Computed values

We ran ωB97M-V//ωB97X-D3(BJ) on gaseous ZrH (name: zirconium monohydride) and found that its Zr-centred 5s character of the orbital holding the additional electron in the structurally relaxed anion is 70 %, its Zr-centred 4d character of the orbital holding the additional electron in the structurally relaxed anion is 7 %, its H-centred 1s character of the orbital holding the additional electron in the structurally relaxed anion is 6 %, its added-electron orbital character not attributable to occupied free-atom shells (geometry-optimized anion) is 18 % and its RMS orbital radius of the additional electron in the relaxed negative ion is 2.8 Å.